Computed values

At the GGA-PBEsol level, YAgAl (P$\bar{6}$2m) shows a lowest optical phonon at the zone centre (negative if imaginary) of 93.09 cm⁻¹.